DFT results

Crystal & Space group & Case & Theory & Thermoelectric power (TEP) at room temperature with doping of 1e+18 per cubic centimetre [μV K⁻¹] & Thermoelectric power (TEP) at room temperature with doping of 1e+19 per cubic centimetre [μV K⁻¹] & Thermoelectric power (TEP) at room temperature with doping of 1e+20 per cubic centimetre [μV K⁻¹] & Thermoelectric power (TEP) at room temperature with doping of 1e+21 per cubic centimetre [μV K⁻¹] \\
\hline
CuSc5S8 & F-43m & electrons & HSE06+SOC & -529 & -334 & -162 & -47 \\